Crystal; System; Functional; Remark; Result
gaseous Cr(PF3)3; name: tris(trifluorophosphine)chromium; ωB97X-D3(BJ); a ground state's spin is unsure; "Hirshfeld charge on the Cr atom 0.11 e; least positive Hirshfeld charge on one trifluorophosphine ligand -0.09 e; most positive Hirshfeld charge on one trifluorophosphine ligand -0.01 e; Hirshfeld spin population on the Cr atom 3.63; lowest Hirshfeld spin population on one trifluorophosphine ligand 0.04; highest Hirshfeld spin population on one trifluorophosphine ligand 0.16"
AlN; Mn_Al, 1 × 10^20 defects per cm^3, each with charge -1 and 5 unpaired electrons, no scattering by free carriers, mean over crystal directions; PBEsol (partly with r2SCAN force constants) + T-matrix and Boltzmann transport; "the same calculation in r2SCAN missed its lab check on dopants that give free carriers; the defect's scattering is probably a little low; leaves out scattering by the defect's spin or reorientation"; lattice thermal conductivity at 300 K (with only the defect's force-constant change) 202 W/(m K)
the gas-phase protolysis Al(CH3CH(CH3)O)(CH3)2 + HCl → Al(CH3CH(CH3)O)(CH3)Cl + CH4; -; ωB97X-D3(BJ); -; "Al-C distance (reacting bond in the first reactant) 1.95 Å; Al-C Mayer bond order (reacting bond in the first reactant) 1.08; Hirshfeld charge on the Al in the first reactant 0.61 e; H-Cl distance (reacting bond in the second reactant) 1.28 Å; H-Cl Mayer bond order (reacting bond in the second reactant) 0.99"
pre-reaction complex for MoO2Br2 + Si(OCH3)(OSiH3)3 → MoO(OSi(OSiH3)3)(CH3O)Br2 in the gas phase; "singlet; second reactant: a molecular model of a methoxy group; surface modeled: silica"; PW6B95-D3(BJ)//ωB97X-D3(BJ); not checked against measurements; enthalpy at 298 K relative to the separated reactants -54.9 kJ/mol